B3LYP-D4/C-PCM with 12 explicit outer waters predicts that aqueous [Si(C6H5O2)2(OH)2] (tetrahedral, singlet, ligand bound by 2 phenolic O, protonated at phenolic O ×2; ligand, in any protonation state: catecholate) has a mean bond length from Si to the ligand's phenolic O of 1.644 Å, an average silicon–hydroxide bond distance of 1.622 Å, a number of H-bonds donated by the solute to the outer waters of 4 and a number of hydrogen bonds donated to the solute by outer-shell water molecules of 5.